Simulation summary

We ran PBEsol on tetragonal lead ferrotantalate (P4/mmm, No. 123) (ε_biax = +2.4% in the (001) plane, all other strains zero) (remark: not the ground state; doubtful) and found that its strain energy per atom is 17.58 meV per atom.
When trigonal In2GaP2Bi (P3m1, No. 156) (ε_biax = -1% in the (0001) plane) is calculated with SevenNet-l3i5 (machine-learned potential), the strain energy per atom is 1.606 meV per atom and the mean biaxial stress (tension positive) is -0.919 GPa.
When rhombohedral Cd5SSe2Te2 (R3m, No. 160) (+1% [0001] uniaxial strain, lateral dimensions fixed) is calculated with SevenNet-0 (machine-learned potential), the strain energy per atom is 0.638 meV per atom and the axial stress under uniaxial loading (tensile positive) is 0.644 GPa.
We ran PET-MAD-S 1.6+D3(BJ) (machine-learned potential) on monoclinic Sc5InN6 (C2/m, No. 12) (ε_biax = +3% in the (001) plane) and found that its strain energy per atom is 24.11 meV per atom and its mean biaxial stress (tension positive) is 10.44 GPa.
We ran PET-OMAD-S (machine-learned potential) on InGa3O6 (R3) (+2% biaxial strain in the (0001) plane, other dimensions held) and found that its strain energy per atom is 12.61 meV per atom and its mean biaxial stress (tension positive) is 9.177 GPa.
When trigonal Ti3CN2 (P-3m1, No. 164) (strained +3% in shear between [0001] and [11-20]) is calculated with PET-OMAD-S (machine-learned potential), the strain energy per atom is 5.343 meV per atom and the shear stress τ is 6.019 GPa.
When ZrTi2N3 (I4/mmm) (-1% biaxial strain in the (001) plane) is calculated with PET-MAD-S 1.6 (machine-learned potential), the strain energy per atom is 3.988 meV per atom and the mean biaxial stress (tension positive) is -6.214 GPa.
We ran LDA on tetragonal zinc monoxide (P4/mmm, No. 123) (ε_biax = +1.2% in the (001) plane) and found that its strain energy per atom is 6.007 meV per atom.